{"formula": "reaction Co(EtCp)2* → Co(cyclo[C(CHCH3)CHCHCHCH])(EtCp)* + H* on Si-terminated CoSi2(111) precovered with 4.7 I per nm²", "case": "A = 1.49 nm²", "xc": "rev-vdW-DF2", "remark": "this method missed its lab check on clean surfaces' barriers; includes a transfer of charge that depends on the cell, and is probably overstated", "activation barrier from the adsorbed reactant [eV]": 1.11}
{"formula": "surface step AlH(CH3)2(ads) → AlH(CH3)(ads) + CH3(ads) on Al/Sc-terminated Al3Sc(111) with a preadsorbed N(CH3)2 coverage of 4.3 nm⁻²", "case": "A = 1.16 nm²", "xc": "optB88-vdW//rev-vdW-DF2", "remark": "the same calculation in rev-vdW-DF2 missed its lab check on clean surfaces' barriers; the barrier may be far too high, as the path may not begin at the reactant's lowest pose; the surface itself rearranges", "activation barrier from the adsorbed reactant [eV]": 1.53, "energy of the transition state relative to the gas-phase reactant [eV]": -0.16}
{"formula": "CH3O_ads → HCHO_ads + H_ads on silicon-terminated Mo5Si3(110)", "xc": "optB88-vdW//rev-vdW-DF2", "remark": "the same calculation in rev-vdW-DF2 missed its lab check", "activation barrier from the adsorbed reactant [eV]": 1.58}
{"formula": "Br elimination from adsorbed SiH2Br2 to adsorbed SiH2Br on Si-terminated ZrSi2(021) (lattice axes c < a < b)", "xc": "optB88-vdW//rev-vdW-DF2", "remark": "the same calculation in rev-vdW-DF2 missed its lab check; the saddle is mainly another motion than the bond's breaking", "activation barrier from the adsorbed reactant [eV]": 0.25, "energy of the transition state relative to the gas-phase reactant [eV]": -0.33}
{"formula": "CH3C_ads → CH2C_ads + H_ads on aluminum-terminated NiAl(100)", "xc": "RPBE//rev-vdW-DF2", "activation barrier from the adsorbed reactant [eV]": 1.48}
{"formula": "transfer of the cyclo-C(CHCH3)CHCHCHCH ligand from the Rh adatom of Rh(cyclo-C(CHCH3)CHCHCHCH)* to the Rh(100) surface", "xc": "optB88-vdW//rev-vdW-DF2", "remark": "the same calculation in rev-vdW-DF2 missed its lab check; an adsorbate's ring lies on the surface, and has nearly left its metal; DFT didn't follow the whole path", "activation barrier from the adsorbed reactant [eV]": 0.61}
{"formula": "CH3O_ads → CH3_ads + O_ads on aluminum-terminated Ni2Al3(10-11)", "xc": "rev-vdW-DF2", "remark": "this method missed its lab check", "activation barrier from the adsorbed reactant [eV]": 1.60}
{"formula": "elementary step CH3OH* → CH2OH* + H* on CH2CHCHCH2-covered Mo(110) with 1.8 preadsorbed CH2CHCHCH2 per nm²", "case": "A = 1.12 nm²", "xc": "RPBE//rev-vdW-DF2", "remark": "the layer has a lower arrangement that the search missed", "activation barrier from the adsorbed reactant [eV]": 0.95, "reverse activation barrier from the separately adsorbed products [eV]": 1.35, "energy of the transition state less that on the clean surface, both relative to the gas [eV]": 0.27}